DFT results

HSE06 + Boltzmann transport with a constant mean free path run on Au1 In1 La1 (P-62m), r2SCAN structure (remark: not checked against measurements) finished: transverse ordinary magnetoresistance Δρ/ρ0 (three-axis mean, B × mean free path = 100 T·nm) = 0.56 %, transverse ordinary magnetoresistance Δρ/ρ0 (three-axis mean, B × mean free path = 1000 T·nm) = 25 %, relative resistivity change from orbital motion in a longitudinal magnetic field, averaged over three axes at Bℓ = 100 T nm = 0.19 %, relative resistivity change from orbital motion in a longitudinal magnetic field, averaged over three axes at Bℓ = 1000 T nm = 7.5 %
CCSD(T)//ωB97X-D3(BJ) run on gas-phase electron-impact dissociative ionization e + InCl2(OSiH3) → InCl(OSiH3)⁺ + Cl + 2e (remark: not checked against measurements) finished: 0 K thermochemical threshold energy = 11.61 eV
RPBE run on dangling bond of Si3≡Si• type near the Si(001)/Al2O3 interface, 0.5 Å into the Si from interface 2, the lower (001) face of Si against Al2O3, total charge 0, reaction: Si• + H2O → Si-OH + H (remark: one path at one site in one model; the released atom ends up bonded, not free; not checked against measurements) finished: apparent activation energy relative to the separated neutral dangling bond and gas-phase H2O = 1.15 eV
rev-vdW-DF2//r2SCAN+rVV10 run on amorphous Al2O3 with 7.2 F per nm², reaction AlBr2* + F* + HBr(g) → AlBr3* + HF(g) at a top Al atom (originally bonded to 2 O and 2 F), 1.11 nm² cell (remark: not checked against measurements; a state may be metastable; one patch of a glass that a learned potential made; the surface is metastable, as it has a lower form) finished: ΔE of ligand uptake = 1.52 eV
ωB97M-V/SMD//B3LYP-D4 with 12 explicit outer waters run on aqueous [Au(C2O4)(OH)(H2O)], square planar, singlet, ligand bound by 2 carboxyl O; ligand, in any protonation state: oxalate finished: total intrinsic atomic orbital (IAO) charge on the outer waters = 0.20 e
LAK on r2SCAN geometries run on amorphous indium gallium zinc oxide with an atomic ratio of In:Ga:Zn = 5:1:6, In atom (neighbours O at 2.07, 2.09, 2.11, 2.17 and 2.17 Å; nearest metal Zn at 3.08 Å; 2.55 Å from the defect) at interstitial H (charge 0; as H on metal; nearest metals Zn at 1.7 Å, Zn at 2.0 Å, Zn at 2.5 Å, In at 2.6 Å and Zn at 3.0 Å) (remark: a learned potential made the glass; the structure isn't a minimum in HSE06; this form is never the stable one in HSE06) finished: local s spin magnetization inside the PAW sphere = -0.002 electrons, spin-up minus spin-down p occupancy of the atom's PAW sphere = -0.003 electrons, d component of the site-projected spin magnetisation (PAW sphere) = 0.001 electrons
r2SCAN+rVV10 run on ZrO2 in the polar orthorhombic Pca2_1 structure with Y replacing 3.12% and Ga replacing 3.12% of the cations, charge-balanced by vacancies on 1.56% of the O sites, stress-free, one quasi-random Zr30YGaO63 cell, uniform polarization reversal with oxygen crossing the cation planes, through Pbcm (remark: this method missed its lab check; real films switch at far lower fields) finished: theoretical intrinsic coercivity from the steepest slope of the polarization-reversal path, forward = 13.4 MV/cm, homogeneous-switching coercive field from the path's steepest slope, backward = 12.7 MV/cm
LAK run on Cs1 Ga7 (R-3m), r2SCAN structure finished: Fermi velocity averaged over the Fermi surface = 6.04 ×10⁵ m/s
PBE0-D3(BJ)//ωB97X-D3(BJ) run on gas-phase dissociative ionization e⁻ + Hguan → guan⁺ (rearranged) + H + 2 e⁻, parent molecule: N,N'-diisopropyl-N'',N''-dimethylguanidine, guan: the neutral radical of the N,N'-diisopropyl-2-dimethylamidoguanidinato ligand finished: 0 K thermochemical threshold energy = 9.46 eV
HSE06 on r2SCAN+rVV10 geometries run on vacuum-separated Hf0.5Zr0.5O2 (010) slab containing 6 cation planes and constructed from the non-centrosymmetric orthorhombic structure (space group Pca2_1), polar axis c, Hf and Zr in alternate planes, with 4 H2O taken up on each face per 27 Å² cell (remark: this method missed its lab check; some molecules are loosely bound and turn easily; sensitive to the arrangement of H; the k-mesh can miss a band edge) finished: bulk-referenced ionization potential (average of the two surfaces) = 8.61 eV
DFT-HSE06 run on amorphous In-Mg oxide (In:Mg = 5:1) (remark: a learned potential made the glass; not checked against measurements; this method's gaps are too narrow, to judge by measurements on In-Ga-Zn oxides; larger cells give narrower gaps) finished: calculated gap with band-tail states included = 2.15 eV
rev-vdW-DF2//r2SCAN+rVV10 run on clean TiN(100) surface, tetrakis(dimethylamido)zirconium adsorbed on a full inhibitor layer of acetic acid (bound by AcOH → C2H3O2* + ½ H2; 5.6 per nm²), 1.78 nm² cell (remark: not checked against measurements; its electronic state is in doubt) finished: molecular adsorption energy (negative if bound) = -0.32 eV
DFT-PBEsol run on Bi_4 cluster on Si(111):H with each top-layer Si atom bonded to one H, unreacted with the surface (remark: the same calculation in r2SCAN+rVV10 missed its lab check; the flat form isn't level) finished: energy of the heaped or upright form less the flat-lying form = -1.80 eV
LAK on r2SCAN geometries run on InGaZnO4 in the amorphous phase, O atom (bonded to 1 In, 1 Ga and 1 Zn; 2.73 Å from the defect) at an O vacancy holding two H (charge +2; as one H on metal and a hydroxyl; the missing O was bonded to 3 In and 1 Zn; nearest metals In at 1.8 Å, Zn at 2.0 Å, In at 2.4 Å, In at 2.6 Å and Ga at 3.5 Å) (remark: such values missed their lab check; a learned potential made the glass; includes a lasting rearrangement of the glass) finished: ¹⁷O C_Q = 4.09 MHz
rev-vdW-DF2//r2SCAN+rVV10 run on solid SnF4 (I4/mmm), etch reaction SnF4(s) + 3 CH4(g) → SnF(CH3)3(g) + 3 HF(g) (remark: only r2SCAN+rVV10 has a lab check's verdict) finished: net reaction energy per atom removed = 3.38 eV
rev-vdW-DF2//r2SCAN+rVV10 run on CF3 adsorbed on fluorinated monoclinic HfO2(-111), with 18.3 F per nm², coverage 0.76 per nm², intact (remark: not checked against measurements; the surface is metastable, as it has a lower form) finished: energy of adsorption, negative when adsorption is favorable = -0.17 eV
transition-state theory on r2SCAN+rVV10 run on a-Si3N4 with 4.3 NH2/nm² and 4.3 NH/nm², reaction Mo(CO)6 → MoC6O6(NH2)* (in which the surface's Si-N bond parts, with what it took from the surface in brackets) at a full inhibitor layer of trichloro(propyl)silane (bound by Si(nPr)Cl3 + H* → SiC3H7Cl2* + HCl; 2.6 per nm²), 1.16 nm² cell, gas at 10 Pa (remark: not checked against measurements; a higher saddle may lie on the way; an unconfirmed saddle; its edge-sharing tetrahedra may be unusually reactive; one patch of a glass that a learned potential made; the slab has a lower form; with estimated vibrations) finished: log10 of the attempt frequency for reaction from the adsorbed state in s⁻¹ at 250 °C = 12.2, log k (base 10, k in s⁻¹) for the surface reaction from the adsorbed state at 250 °C = -19.0
DFT-r2SCAN run on HfO2 with the monoclinic P21/c structure and dual cation substitution by Gd (6.25%) and Nb (6.25%), stress-free, one quasi-random Hf28Gd2Nb2O64 cell (remark: not checked against measurements) finished: direction-averaged optical permittivity = 4.65
DFT-PBEsol run on molybdenum (Im-3m), Mo-site Zn at an edge dislocation with b ∥ ⟨100⟩, Burgers vector ⟨100⟩, line along ⟨011⟩, glide plane (011), one defect per 8.9 Å of line (remark: the same calculation in r2SCAN missed its lab check in other metals) finished: dislocation binding energy Eb (Eb > 0 means attraction) = 1.22 eV
DD-r2SCAN + one-dimensional multiphonon theory with HSE06 coupling run on beta-gallia, Ag_Ga center, on the Ga site with 6 O neighbours at a mean 2.00 Å, net spin 2 μB at charge 0 and 1 μB at charge -1 (remark: the host also self-traps holes; other routes probably dominate; such values missed their lab check badly, and real capture can be far faster) finished: direct multiphonon hole capture cross-section at 300 K, charge state -1 = 1.9e-22 cm²
ωB97X-D3(BJ) run on transition structure for formation of BCl2CH2CH3 and Zn(C2H5)Cl via gas-phase ligand exchange of BCl3 with Zn(C2H5)2, singlet path finished: distance between the Zn and Cl atoms of the bond being made = 2.77 angstrom, MBO(Zn···Cl) for the bond being formed = 0.14
DFT-r2SCAN run on gallium(III) nitride (P63mc), ordered substitutional alloy with Sc occupying 1/4 of the Ga sites, wurtzite structure, neutral Ga3ScN4 cell of symmetry P3m1, Sc fills whole (0001) planes, in tension along [0001], other stresses relaxed finished: relative change in volume ΔV/V0 under 1% tensile strain = 0.5 %, relative change in volume ΔV/V0 under 2.5% tensile strain = 1.3 %, relative change in volume ΔV/V0 under 5% tensile strain = 2.8 %, relative change in volume ΔV/V0 under 7.5% tensile strain = 4.5 %, relative change in volume ΔV/V0 under 10% tensile strain = 6.3 %, relative change in volume ΔV/V0 under 12.5% tensile strain = 8.4 %
r2SCAN with semicore states run on amorphous indium gallium zinc oxide with an atomic ratio of In:Ga:Zn = 4:1:1, O atom (bonded to 3 In at 2.02 to 2.23 Å), defect-free, quenched sample 1 (remark: such values missed their lab check; a learned potential made the glass) finished: ¹⁷O C_Q = 5.59 MHz
DD-PBE0 run on O2 as a molecular interstitial in an amorphous oxide with cation composition In:Ga = 1:2, at a site beside a void where it rests at charge 0 as a triplet O2 molecule, with O bonded to no metal, and O bonded to no metal (remark: a learned potential made the glass; not checked against measurements, and a related check on crystals missed; one site in one model) finished: effective correlation energy U = 0.88 eV